Calculated properties

Q: What does r2SCAN with HSE06 band edges give for Cu on Mg's site in MgCN2 in R-3m?
A: The donor level (+1/0) above E<sub>v</sub> is 0.72 eV, the donor level (+1/0) below E<sub>c</sub> is 4.36 eV, the acceptor level (0/-1) above E<sub>v</sub> is 2.28 eV, the acceptor level (0/-1) below E<sub>c</sub> is 2.81 eV, the transition level (-1/-3) above E<sub>v</sub> is 4.59 eV and the transition level (-1/-3) below E<sub>c</sub> is 0.49 eV.

Task: estimate the HSE06 result for a vacancy of O next to interstitial H in alpha-quartz GeO2 in P3121 (remark: v_O–H_i(+3) may not be converged).
Answer: transition level (+3/+1) above E<sub>v</sub> 1.99 eV and transition level (+3/+1) below E<sub>c</sub> 3.48 eV

Q: What does r2SCAN+rVV10 with HSE06 band edges give for Se on the Hg site (SeHg) in tetragonal ordered Hg<sub>0.5</sub>Zn<sub>0.5</sub>Se in #122 (remark: further charges may be stable)?
A: The number of unpaired electrons in the +2 charge state is 0.00, the number of unpaired electrons in the +1 charge state is 1 and the number of unpaired electrons in the 0 charge state is 0.00.

Task: estimate the r2SCAN result for tetragonal Al1 Rh4 Sn1 Zn2(0 0 1) in #123 (half a plane of ZnSn termination above 2 Rh).
Answer: surface energy 2.06 J m-2

Task: estimate the r2SCAN result for the neutral N vacancy (VN) in monoclinic Al7 B1 N8 in #8 (Wyckoff position 4b (0.07, 0.27, 0.52), in the N-rich limit).
Answer: formation energy without structural relaxation 5.89 eV and change in total magnetic moment 1 μ_B

Task: estimate the r2SCAN with HSE06 band edges result for a Pm-for-Ca substitution (PmCa) in orthorhombic B2 Ca3 N4 in #58 (2a site at (0, 0, 0)) (remark: further charges may be stable).
Answer: zero-phonon line for hole capture in charge state 0 3.03 eV, Franck–Condon relaxation energy on hole trapping by the 0 charge state 0.65 eV, average phonon energy for hole capture in charge state 0 71 meV, lower bound on the electron–phonon coupling strength (Huang–Rhys S) for hole capture at defect charge 0 9.2, classical barrier height E<sub>b</sub> for nonradiative h⁺ capture at q = 0 2.17 eV and emission peak energy for radiative hole capture in charge state 0 2.38 eV

Q: What does r2SCAN with HSE06 band edges give for the O vacancy (VO) in orthorhombic I1 Mo1 O6 Rb1 in #33 (4a site at (0.06, 0.52, 0.97)) (remark: further charges may be stable)?
A: The number of unpaired electrons in the +2 charge state is 0.00 and the number of unpaired electrons in the +1 charge state is 1.

Task: estimate the r2SCAN+rVV10 result for the (100) surface of La2NiBi in Pnma (ending in Ni over La).
Answer: E<sub>vac</sub> − E<sub>F</sub> 2.41 eV

Q: What does r2SCAN give for the neutral Ge vacancy (VGe) in orthorhombic Cd2 Ge1 P4 in #62 (Ge-rich chemical potentials)?
A: The change in total magnetic moment is 0.0 μ_B.

Q: What does r2SCAN give for a Ba-for-Hf substitution adjacent to the O vacancy (BaHf–VO) in baddeleyite-type HfO<sub>2</sub>?
A: The acceptor level (0/-1) above E<sub>v</sub> is 3.90 eV, the double acceptor level (-1/-2) above E<sub>v</sub> is 4.43 eV and the triple acceptor level (-2/-3) above E<sub>v</sub> is 4.72 eV.

Task: estimate the r2SCAN result for cubic Ag1 Cu7(1 1 0) in #225 (half a plane of Cu termination above Cu<sub>3</sub>Ag).
Answer: mean in-plane tensile surface stress 1.8 N/m

Q: What does r2SCAN with HSE06 band edges give for a Zr-for-Y substitution (ZrY) in hexagonal Cu1 Ge1 Se7 Y3 in #173?
A: The donor level (+1/0) above E<sub>v</sub> is 1.65 eV and the donor level (+1/0) below E<sub>c</sub> is 0.41 eV.